Relaxed structures from a DFT study of these cases:
- an O vacancy with 2 N in place of 2 O beside it near the interface of amorphous Al2O3 on amorphous InGa3Zn2O8
- an O vacancy near the interface of amorphous Al2O3 on amorphous InGa3Zn2O8

They can include metastable forms and reference structures, such as a clean host or a free molecule. Learned potentials proposed many of the starting structures, and made any amorphous part.

A periodic cell (Al52Ga30In10N2O155Zn20, charge +4, net moment 2 μB), relaxed in r2SCAN:
269
Lattice="11 0 0 0 11 0 0 0 25.3497" pbc="T T T"
Ga 8.374 3.894 0.216
O 7.865 9.412 0.222
O 0.289 9.935 0.284
In 2.522 3.901 0.423
Zn 7.487 0.349 0.684
Zn 3.652 0.672 0.663
O 5.611 7.193 0.704
Ga 5.542 5.221 0.949
Ga 9.583 9.125 0.916
Ga 3.452 7.331 0.979
O 8.964 5.45 1.148
O 5.804 3.191 1.206
O 3.686 5.462 1.167
In 10.988 6.205 1.223
O 1.527 7.733 1.204
O 8.977 2.812 1.626
Zn 10.905 2.913 1.643
O 2.996 2.277 1.655
O 3.282 10.12 1.728
O 0.383 1.037 1.76
Zn 1.438 9.681 1.898
O 6.229 0.339 2.192
O 8.951 10.561 2.18
O 0.805 4.47 2.292
O 9.83 7.809 2.292
Ga 5.969 2.084 2.618
Zn 8.293 6.407 2.715
O 5.972 5.456 2.799
O 3.928 7.8 2.762
Ga 10.289 0.418 3.1
O 7.23 7.973 3.105
Zn 8.597 3.675 3.243
Ga 5.606 7.227 3.308
Ga 2.724 1.962 3.411
Ga 3.828 9.873 3.439
In 7.247 9.983 3.451
O 0.317 9.829 3.574
O 4.548 2.513 3.837
Zn 4.645 4.563 3.841
O 0.794 6.674 3.896
Ga 10.608 8.091 3.949
O 7.191 2.452 3.968
Ga 1.173 4.766 4.071
Zn 2.658 7.099 4.134
O 2.812 0.322 4.163
O 9.915 1.759 4.338
O 8.647 5.227 4.289
O 5.371 9.763 4.436
O 1.677 2.905 4.565
O 3.01 5.21 4.702
O 2.86 8.834 4.944
O 5.205 7.126 5.149
Zn 1.526 10.267 5.083
O 8.403 10.646 5.112
Ga 8.189 1.498 5.208
Ga 5.293 2.426 5.548
O 5.699 4.217 5.625
O 9.945 8.036 5.645
O 0.395 4.614 5.815
Zn 10.568 2.849 5.861
Ga 4.506 8.703 5.857
In 7.614 4.948 6.096
O 6.505 1.228 6.235
Zn 4.573 5.825 6.396
Zn 10.545 6.26 6.445
O 8.637 2.802 6.542
In 2.292 3.801 6.518
O 3.839 2.304 6.727
O 0.478 10.248 6.68
In 8.946 9.527 6.782
O 4.301 10.264 6.952
Ga 6.058 10.743 7.219
O 6.925 9.147 7.28
O 8.988 5.699 7.386
O 1.118 6.94 7.394
Zn 1.523 0.586 7.5
O 0.77 2.366 7.504
O 6.151 5.833 7.641
O 4.023 7.763 7.616
Ga 0.63 8.637 7.683
O 3.493 4.972 7.817
Ga 4.215 1.756 8.428
In 7.832 2.15 8.44
O 8.684 0.248 8.54
O 9.938 8.749 8.46
Ga 3.576 9.433 8.501
Zn 2.561 6.543 8.612
O 5.884 0.925 8.733
In 6.05 7.657 8.655
O 2.902 0.571 8.853
Ga 5.308 4.657 8.899
O 1.817 9.233 8.933
Zn 8.824 4.944 9.09
O 7.038 3.897 9.22
Ga 0.232 2.569 9.289
O 4.385 3.128 9.628
O 5.015 9.209 9.622
O 9.51 3.093 9.683
O 1.464 3.849 9.84
Ga 9.346 7.856 9.939
O 7.594 7.411 10.026
Ga 9.36 0.01 10.236
O 0.048 0.904 10.228
O 5.137 5.987 10.191
O 9.992 6.162 10.182
Zn 1.631 10.796 10.232
Zn 5.513 10.842 10.303
O 2.067 6.696 10.655
Ga 2.977 3.299 10.783
In 0.565 5.332 11.149
Zn 7.213 5.858 11.119
O 9.687 9.38 11.118
O 2.696 9.739 11.347
O 8.048 0.931 11.357
O 2.487 1.71 11.573
In 9.09 2.791 11.869
Ga 4.433 6.087 11.905
Ga 2.161 8.126 11.86
O 5.2 0.313 12.042
O 0.096 3.533 12.185
O 3.535 4.435 12.164
O 8.332 4.673 12.19
Zn 3.398 0.058 12.539
O 6.123 6.471 12.61
Ga 0.974 1.638 12.693
Ga 6.854 0.418 12.755
O 3.599 7.457 12.836
Ga 9.95 8.912 12.91
O 8.819 7.424 13.015
O 10.137 1.311 13.1
O 0.691 8.218 13.094
O 10.946 5.754 13.434
O 1.694 0.094 13.531
Ga 7.045 7.754 13.545
Al 9.003 5.497 13.62
O 7.212 9.776 13.625
Zn 3.681 3.211 13.66
N 6.522 1.956 13.903
O 1.625 2.805 13.995
Al 0.305 4.064 14.007
N 5.413 2.251 14.418
Al 0.607 7.054 14.48
O 9.856 9.889 14.504
O 9.6 3.946 14.564
Al 3.855 7.573 14.615
Ga 9.94 0.767 14.842
O 7.798 6.061 14.842
O 4.348 5.836 15.007
O 5.844 7.739 15.009
O 3.459 9.391 14.98
O 2.196 6.894 15.127
Al 2.09 10.592 15.14
Al 7.473 10.007 15.372
Al 6.055 5.906 15.507
O 3.38 3.562 15.624
O 1.05 4.468 15.669
O 10.373 7.351 15.73
Al 2.765 5.283 15.784
O 8.398 0.396 15.908
Al 1.697 2.661 15.861
O 2.51 1.08 16
O 10.813 1.988 15.953
O 0.819 9.841 16.119
Al 4.931 2.938 16.158
O 8.264 8.603 16.184
Al 10.168 9.087 16.186
O 5.977 9.938 16.315
Al 9.742 3.481 16.359
O 6.016 4.306 16.386
Al 8.723 6.757 16.393
Al 4.276 9.622 16.542
O 9.018 5.064 16.908
O 8.106 2.769 16.97
Al 6.329 8.254 16.964
O 6.916 6.542 17.118
O 4.456 7.938 17.133
Al 7.426 4.329 17.426
Al 8.094 1.134 17.537
O 2.865 5.495 17.545
O 4.612 2.031 17.591
O 3.141 10.335 17.575
O 1.78 2.752 17.757
Al 1.433 9.754 17.834
Al 2.928 1.159 17.897
O 10.372 3.452 18.118
Al 3.197 7.15 18.148
O 1.671 8.041 18.141
O 10.422 9.195 18.111
O 6.698 0.542 18.377
Al 1.592 4.489 18.37
O 1.155 0.362 18.55
O 9.572 0.823 18.452
Al 0.105 1.891 18.51
O 0.352 5.738 18.476
O 9.186 6.923 18.546
O 6.958 8.572 18.582
Al 9.695 5.041 18.817
Al 0.023 7.467 18.816
Al 7.422 6.862 18.977
O 7.633 4.899 19.076
Al 5.372 1.592 19.202
Al 9.65 10.298 19.375
O 3.622 1.057 19.618
Al 6.527 10.059 19.588
O 4.822 9.434 19.662
O 3.67 6.868 19.789
O 6.168 2.974 20.105
O 2.107 4.344 20.089
O 0.641 2.011 20.218
O 6.147 6.524 20.157
O 8.182 10.162 20.266
Al 1.149 0.269 20.482
O 2.251 9.841 20.525
Al 6.284 4.76 20.572
O 9.901 4.883 20.576
O 0.315 7.566 20.556
O 5.885 0.535 20.664
Al 5.055 7.927 20.663
Al 3.931 10.585 20.669
O 10.643 10.394 20.773
Al 3.127 5.606 20.877
Al 1.45 3.13 21.25
O 4.534 4.657 21.399
Al 6.747 1.895 21.502
Al 0.158 5.943 21.491
Al 1.861 8.255 21.514
O 6.416 8.803 21.497
O 1.908 6.355 21.898
O 3.716 8.277 21.887
Al 7.808 9.69 21.94
O 8.43 2.419 21.956
O 7.348 4.928 22.04
Al 9.058 4.301 22.116
O 1.167 0.498 22.265
O 2.804 2.546 22.27
O 0.448 4.051 22.34
O 4.048 0.02 22.471
Al 10.789 10.264 22.603
Al 4.271 3.452 22.677
O 9.892 6.109 22.72
O 9.27 9.12 22.738
O 5.764 2.523 22.843
O 7.272 0.188 22.878
O 0.961 8.897 23.017
Al 2.625 0.909 23.064
O 5.136 6.46 23.36
Al 8.616 1.471 23.477
Al 6.698 5.799 23.452
Al 4.302 7.955 23.494
Al 5.519 10.852 23.5
Al 9.354 7.524 23.552
O 10.1 0.548 23.873
O 9.359 3.813 23.939
O 7.685 7.162 24.035
Al 0.123 4.015 24.054
O 5.495 9.182 24.11
O 4.139 3.522 24.434
O 2.972 8.034 24.639
O 2.197 0.581 24.703
Al 5.797 2.639 24.766
O 6.704 4.608 24.828
Al 1.15 8.421 24.775
O 5.243 0.89 24.903
O 7.63 1.986 24.875
O 1.005 5.212 24.974
O 10.376 7.734 24.982
O 0.604 2.641 25.066
Al 6.661 8.224 25.065
Al 0.491 0.791 25.232

A periodic cell (Al52Ga30In10N2O155Zn20, charge +6), relaxed in r2SCAN:
269
Lattice="11 0 0 0 11 0 0 0 25.3497" pbc="T T T"
Ga 8.301 3.936 0.218
O 7.856 9.476 0.197
O 0.27 9.971 0.286
In 2.494 3.924 0.41
O 5.477 7.194 0.386
Zn 7.389 0.384 0.603
Zn 3.647 0.698 0.652
Ga 5.512 5.282 0.893
Ga 3.424 7.352 0.946
Ga 9.562 9.18 0.926
O 8.89 5.527 1.041
O 5.871 3.286 1.188
O 3.656 5.481 1.162
In 10.94 6.245 1.189
O 1.512 7.763 1.187
O 3.011 2.313 1.634
O 8.947 2.893 1.652
Zn 10.874 2.959 1.67
O 3.253 10.174 1.742
O 0.373 1.087 1.778
Zn 1.419 9.698 1.907
O 6.216 0.4 2.166
O 8.956 10.599 2.18
O 0.746 4.549 2.286
O 9.813 7.838 2.292
Ga 5.965 2.139 2.586
Zn 8.236 6.455 2.64
O 5.966 5.568 2.722
O 3.943 7.839 2.713
O 7.167 8.067 2.897
Ga 10.279 0.458 3.116
Zn 8.553 3.713 3.278
Ga 5.6 7.308 3.337
Ga 2.723 2.002 3.392
Ga 3.821 9.961 3.446
In 7.251 10.05 3.416
O 0.305 9.866 3.595
Zn 4.635 4.621 3.744
O 4.548 2.576 3.792
O 7.137 2.46 4.021
Ga 1.17 4.853 4.048
O 0.793 6.756 3.953
Ga 10.572 8.136 3.956
Zn 2.659 7.181 4.084
O 2.782 0.38 4.189
O 8.615 5.315 4.234
O 9.894 1.817 4.348
O 5.384 9.831 4.407
O 1.668 2.985 4.504
O 3.029 5.291 4.641
O 2.907 8.89 4.939
Zn 1.519 10.271 5.108
O 8.389 10.693 5.096
O 5.298 7.215 5.168
Ga 8.204 1.543 5.26
Ga 5.407 2.505 5.463
O 5.724 4.319 5.526
O 9.916 8.078 5.665
Zn 10.567 2.93 5.837
O 0.416 4.683 5.808
Ga 4.561 8.794 5.851
In 7.609 5.091 6.053
O 6.554 1.321 6.338
Zn 4.571 5.864 6.315
In 2.321 3.807 6.429
Zn 10.61 6.334 6.446
O 3.92 2.38 6.631
O 8.631 2.929 6.555
O 0.473 10.237 6.728
In 8.965 9.588 6.77
O 4.373 10.35 6.968
O 6.956 9.178 7.326
Ga 6.134 10.805 7.318
O 0.799 2.375 7.419
O 8.989 5.84 7.351
Zn 1.531 0.58 7.539
O 6.139 5.855 7.618
O 1.055 6.997 7.596
O 4.044 7.838 7.581
O 3.479 4.997 7.714
Ga 0.624 8.706 7.844
O 8.649 0.322 8.348
Ga 4.245 1.862 8.328
In 7.792 2.252 8.44
Ga 3.613 9.473 8.466
Zn 2.647 6.55 8.648
In 6.026 7.692 8.662
O 9.911 8.97 8.672
O 5.889 1.038 8.799
O 2.952 0.701 8.856
Ga 5.223 4.745 8.854
Zn 8.905 4.964 8.978
O 1.874 9.366 8.987
Ga 0.234 2.547 9.183
O 7.014 4.058 9.395
O 9.522 3.102 9.613
O 4.367 3.191 9.603
O 5.041 9.332 9.626
O 1.444 3.797 9.838
O 4.684 6.179 9.93
Ga 9.496 10.779 9.902
O 0.066 0.83 10.026
O 7.53 7.262 10.036
Ga 9.261 7.797 10.001
O 9.956 6.123 10.207
Zn 5.249 0.03 10.329
Zn 1.787 10.937 10.315
O 1.96 6.731 10.678
Ga 2.949 3.224 10.768
Zn 7.301 5.515 10.977
In 0.55 5.29 11.146
O 8.175 0.815 11.177
O 9.522 9.327 11.18
O 2.745 9.755 11.435
O 2.51 1.622 11.589
Ga 4.346 6.122 11.724
In 9.235 2.649 11.769
Ga 2.097 8.147 11.861
O 3.497 4.441 12.098
O 5.347 0.356 12.184
O 0.155 3.474 12.207
O 8.372 4.471 12.227
Ga 7.098 10.925 12.325
O 6.091 6.22 12.355
Zn 3.51 10.933 12.717
Ga 1.073 1.564 12.803
O 3.56 7.414 12.792
Ga 9.852 8.84 12.949
O 8.801 7.269 13.014
O 10.218 1.214 13.107
O 0.623 8.209 13.097
O 10.925 5.696 13.446
Ga 6.985 7.417 13.43
O 7.33 9.593 13.512
Al 8.978 5.374 13.635
O 1.81 0.07 13.673
N 6.727 2.421 13.742
Zn 3.535 3.677 13.804
N 5.776 2.936 13.893
Al 0.281 4.02 14.026
O 1.643 2.807 14.058
Al 0.557 7.03 14.458
Al 3.847 7.536 14.54
O 9.587 3.864 14.588
O 9.825 9.818 14.584
O 7.693 5.956 14.824
O 5.751 7.649 14.794
Ga 9.915 0.715 14.859
O 3.502 9.333 15.004
O 4.266 5.778 15.058
O 2.152 6.915 15.126
Al 7.562 9.883 15.268
Al 2.135 10.54 15.302
Al 5.981 5.985 15.644
O 3.336 3.564 15.699
O 1.015 4.476 15.691
O 10.357 7.28 15.746
O 8.262 0.417 15.766
Al 2.617 5.338 15.814
Al 1.662 2.616 15.916
O 10.794 1.938 15.974
O 2.509 1.067 16.114
O 0.868 9.738 16.222
O 8.31 8.584 16.266
Al 10.234 9.012 16.268
O 6.054 9.83 16.252
Al 9.654 3.393 16.371
Al 8.724 6.696 16.424
Al 4.35 9.513 16.552
O 5.857 4.452 16.692
O 7.999 2.686 16.921
O 8.939 4.984 16.887
Al 4.326 3.752 17.123
O 6.963 6.634 17.136
O 4.607 7.864 17.217
Al 6.512 8.36 17.17
Al 7.941 1.033 17.484
Al 7.401 4.214 17.497
O 3.106 5.258 17.62
O 3.185 10.246 17.561
O 1.715 2.76 17.791
O 4.402 2.261 17.945
Al 2.887 1.073 17.985
Al 1.506 9.627 18.003
O 10.221 3.345 18.134
O 1.772 7.858 18.129
O 10.504 9.081 18.198
O 9.497 0.683 18.319
Al 3.372 7.133 18.294
O 6.541 0.486 18.37
O 0.386 5.617 18.433
O 1.146 0.34 18.504
Al 0.007 1.809 18.484
Al 1.616 4.406 18.493
O 9.242 6.823 18.525
Al 9.689 4.954 18.834
Al 0.069 7.349 18.82
O 7.149 8.584 18.751
Al 7.497 6.813 19.036
O 7.667 4.851 19.105
Al 5.296 1.502 19.354
Al 9.614 10.235 19.376
O 3.549 0.813 19.723
O 4.843 9.263 19.729
Al 6.505 9.995 19.784
O 3.711 6.782 19.94
O 6.166 2.937 20.143
O 0.598 1.986 20.189
O 2.123 4.306 20.179
O 6.189 6.473 20.154
O 2.074 9.658 20.272
O 8.193 10.299 20.336
Al 1.153 0.24 20.414
Al 6.294 4.705 20.596
O 9.92 4.861 20.593
O 0.304 7.443 20.562
O 5.933 0.514 20.742
Al 3.777 10.248 20.753
O 10.629 10.406 20.755
Al 5.151 7.789 20.922
Al 3.136 5.548 21.018
Al 1.404 3.06 21.281
Al 6.816 1.854 21.532
O 4.553 4.588 21.456
Al 1.766 8.207 21.503
O 6.5 8.879 21.494
Al 0.168 5.875 21.559
O 8.463 2.481 21.928
O 3.608 8.562 21.866
O 7.336 4.952 22.046
O 1.922 6.361 21.985
Al 7.862 9.797 22.005
Al 9.027 4.317 22.118
O 1.245 0.413 22.181
O 2.77 2.518 22.287
O 0.461 4.051 22.363
O 4.04 0.03 22.469
Al 10.792 10.294 22.586
Al 4.266 3.352 22.674
O 9.867 6.075 22.765
O 5.184 6.811 22.766
O 9.297 9.152 22.763
O 7.328 0.289 22.914
O 5.761 2.446 22.855
O 0.923 8.895 22.997
Al 2.628 0.885 23.06
Al 6.609 5.929 23.346
Al 5.542 0.004 23.455
Al 8.722 1.673 23.52
Al 4.261 8.162 23.468
Al 9.337 7.539 23.551
O 10.16 0.637 23.841
O 9.348 3.714 23.934
O 7.634 7.241 23.971
Al 0.104 4.028 24.075
O 5.498 9.318 24.076
O 4.131 3.553 24.415
O 2.943 8.066 24.604
O 2.181 0.593 24.695
O 6.602 4.708 24.714
Al 5.795 2.702 24.762
Al 1.117 8.455 24.767
O 5.259 0.947 24.932
O 7.621 2.079 24.884
O 0.976 5.25 24.959
O 10.348 7.77 24.982
Al 6.646 8.322 25.013
O 0.618 2.679 25.096
Al 0.493 0.826 25.255

A periodic cell (Al52Ga30In10N2O155Zn20, charge +5, net moment 1 μB), relaxed in r2SCAN:
269
Lattice="11 0 0 0 11 0 0 0 25.3497" pbc="T T T"
Ga 8.364 3.892 0.219
O 7.855 9.413 0.228
O 0.28 9.939 0.289
In 2.513 3.913 0.424
Zn 7.448 0.338 0.671
Zn 3.639 0.68 0.66
O 5.604 7.203 0.714
Ga 5.536 5.226 0.945
Ga 9.575 9.131 0.925
Ga 3.449 7.343 0.984
O 8.957 5.454 1.14
O 5.804 3.191 1.209
O 3.682 5.473 1.176
In 10.979 6.209 1.212
O 1.524 7.737 1.208
O 8.966 2.816 1.635
Zn 10.898 2.926 1.642
O 2.994 2.288 1.652
O 3.285 10.134 1.739
O 0.379 1.049 1.756
Zn 1.443 9.686 1.892
O 6.218 0.33 2.207
O 8.943 10.559 2.192
O 0.799 4.484 2.293
O 9.831 7.811 2.305
Ga 5.964 2.08 2.616
Zn 8.295 6.416 2.709
O 5.981 5.457 2.793
O 3.933 7.824 2.772
Ga 10.287 0.427 3.09
O 7.23 7.981 3.126
Zn 8.582 3.678 3.247
Ga 5.608 7.224 3.298
Ga 2.73 1.971 3.407
Ga 3.843 9.892 3.447
In 7.25 9.99 3.47
O 0.321 9.841 3.567
O 4.553 2.525 3.838
Zn 4.651 4.567 3.831
O 0.807 6.689 3.925
O 7.171 2.44 3.995
Ga 10.621 8.104 3.954
Ga 1.179 4.782 4.068
Zn 2.673 7.111 4.148
O 2.832 0.339 4.174
O 9.917 1.765 4.335
O 8.661 5.232 4.282
O 5.37 9.818 4.494
O 1.675 2.909 4.558
O 3.022 5.211 4.7
O 2.859 8.849 4.968
O 5.204 7.142 5.143
Zn 1.525 10.295 5.063
O 8.401 10.654 5.137
Ga 8.211 1.506 5.218
Ga 5.343 2.441 5.53
O 5.728 4.234 5.621
O 10.014 8.08 5.682
O 0.421 4.626 5.82
Zn 10.594 2.855 5.851
Ga 4.505 8.717 5.857
In 7.657 4.952 6.095
O 6.537 1.257 6.301
Zn 4.609 5.819 6.391
Zn 10.591 6.276 6.441
O 8.657 2.826 6.54
In 2.324 3.786 6.491
O 3.878 2.288 6.71
O 0.499 10.3 6.671
In 8.986 9.568 6.809
O 4.271 10.268 7.048
Ga 6.044 10.753 7.225
O 6.96 9.187 7.324
O 9.025 5.738 7.386
O 1.163 6.968 7.409
Zn 1.603 0.602 7.482
O 0.766 2.373 7.486
O 6.206 5.831 7.631
O 4.091 7.707 7.603
Ga 0.664 8.67 7.628
O 3.525 4.946 7.811
Ga 4.247 1.785 8.424
In 7.865 2.142 8.428
O 10.004 8.778 8.479
Ga 3.642 9.27 8.527
O 8.822 0.291 8.565
Zn 2.564 6.461 8.611
In 6.14 7.65 8.65
O 5.882 0.896 8.772
O 1.871 9.356 8.844
Ga 5.391 4.67 8.897
O 2.752 0.932 8.995
Zn 8.903 4.932 9.066
O 7.118 3.904 9.231
Ga 0.309 2.561 9.281
O 4.502 3.153 9.633
O 9.578 3.075 9.666
O 5.044 9.146 9.687
O 1.511 3.86 9.845
Ga 9.414 7.851 9.935
O 7.657 7.432 10.04
O 5.187 6.014 10.17
O 10.032 6.149 10.201
Zn 1.66 10.777 10.188
Ga 9.436 0.023 10.273
Zn 5.449 10.825 10.33
O 0.142 0.974 10.456
O 2.064 6.762 10.63
Ga 3.054 3.331 10.713
Zn 7.26 5.87 11.11
O 9.74 9.386 11.135
In 0.622 5.343 11.168
O 8.067 0.934 11.319
O 2.747 9.769 11.325
In 9.115 2.813 11.812
O 2.68 1.931 11.881
Ga 4.465 6.143 11.877
Ga 2.18 8.161 11.873
O 5.245 0.378 12.083
O 3.484 4.546 12.096
O 0.104 3.538 12.176
O 8.314 4.655 12.213
Zn 3.418 0.073 12.56
Ga 0.891 1.576 12.613
O 6.148 6.469 12.596
Ga 6.944 0.316 12.684
O 3.631 7.502 12.826
Ga 9.969 8.9 12.926
O 8.836 7.413 13.017
O 10.053 1.309 13.109
O 0.708 8.204 13.1
O 10.925 5.74 13.446
O 1.661 0.058 13.481
Zn 3.207 3.247 13.482
Al 8.991 5.5 13.632
Ga 7.065 7.72 13.562
O 7.231 9.744 13.629
Al 0.236 4.046 14.021
N 6.71 1.821 14.122
O 1.393 2.681 14.055
Al 0.606 7.036 14.49
O 9.85 9.881 14.518
O 9.559 3.938 14.595
Al 3.863 7.584 14.612
N 5.725 1.876 14.743
O 7.786 6.073 14.846
Ga 9.905 0.761 14.854
O 4.353 5.844 14.995
O 5.842 7.747 15.004
O 3.454 9.407 14.966
O 2.205 6.89 15.109
Al 2.058 10.579 15.111
O 3.417 3.493 15.414
Al 7.471 9.967 15.387
Al 6.047 5.921 15.513
O 1.099 4.461 15.627
Al 2.779 5.268 15.735
O 10.37 7.329 15.739
O 8.352 0.391 15.901
Al 1.613 2.618 15.873
O 2.472 1.062 15.99
O 10.746 1.96 16.015
O 0.819 9.814 16.115
Al 4.886 2.96 16.198
O 8.267 8.587 16.205
Al 10.172 9.065 16.196
O 5.969 9.926 16.318
Al 9.653 3.438 16.385
O 5.987 4.304 16.367
Al 8.72 6.745 16.433
Al 4.261 9.625 16.539
O 8.971 5.035 16.911
O 8.025 2.745 16.988
Al 6.307 8.247 16.99
O 6.888 6.532 17.126
O 4.439 7.933 17.116
Al 7.379 4.323 17.448
O 2.896 5.451 17.504
Al 8.044 1.105 17.553
O 4.556 2.052 17.607
O 3.129 10.328 17.579
O 1.761 2.759 17.733
Al 1.427 9.733 17.837
Al 2.886 1.14 17.907
O 10.303 3.418 18.124
Al 3.194 7.123 18.129
O 1.667 8.01 18.12
O 10.425 9.174 18.114
O 6.641 0.524 18.383
O 9.534 0.789 18.445
Al 1.619 4.484 18.368
O 1.134 0.358 18.531
Al 0.053 1.868 18.507
O 0.348 5.702 18.451
O 9.175 6.901 18.514
O 6.948 8.558 18.599
Al 9.684 5.014 18.817
Al 0.024 7.438 18.803
Al 7.409 6.848 18.995
O 7.605 4.896 19.09
Al 5.336 1.581 19.222
Al 9.633 10.272 19.378
O 3.587 1.044 19.624
Al 6.499 10.038 19.624
O 4.791 9.42 19.651
O 3.658 6.843 19.772
O 6.143 2.963 20.11
O 2.111 4.332 20.083
O 0.627 2.006 20.203
O 6.131 6.518 20.173
O 8.166 10.171 20.27
Al 1.134 0.263 20.476
O 0.298 7.545 20.543
O 2.224 9.825 20.509
Al 6.261 4.75 20.588
O 9.882 4.884 20.575
O 5.851 0.525 20.675
Al 5.034 7.918 20.656
Al 3.906 10.566 20.673
O 10.63 10.386 20.77
Al 3.117 5.6 20.884
Al 1.439 3.119 21.244
O 4.521 4.654 21.412
Al 6.733 1.877 21.511
Al 0.143 5.931 21.497
Al 1.839 8.246 21.511
O 6.4 8.825 21.463
O 8.416 2.42 21.948
O 1.893 6.35 21.896
O 3.699 8.268 21.878
Al 7.796 9.696 21.946
O 7.333 4.924 22.046
Al 9.038 4.293 22.114
O 1.155 0.496 22.255
O 2.791 2.542 22.271
O 0.439 4.049 22.33
O 4.025 0.008 22.474
Al 10.774 10.264 22.603
Al 4.257 3.445 22.686
O 9.88 6.1 22.73
O 9.256 9.118 22.739
O 5.748 2.514 22.848
O 7.258 0.2 22.871
O 0.945 8.894 23.014
Al 2.608 0.905 23.063
O 5.125 6.468 23.363
Al 8.617 1.495 23.482
Al 6.685 5.802 23.455
Al 4.288 7.961 23.49
Al 5.505 10.858 23.497
Al 9.346 7.522 23.556
O 10.092 0.553 23.87
O 9.349 3.788 23.934
Al 0.114 4.014 24.048
O 7.674 7.165 24.032
O 5.493 9.183 24.096
O 4.131 3.521 24.442
O 2.965 8.048 24.642
O 2.184 0.579 24.702
Al 5.789 2.638 24.77
O 6.694 4.611 24.829
Al 1.141 8.428 24.775
O 5.241 0.884 24.911
O 7.619 1.987 24.88
O 0.996 5.215 24.965
O 10.367 7.739 24.986
O 0.598 2.646 25.066
Al 6.652 8.228 25.062
Al 0.48 0.797 25.233
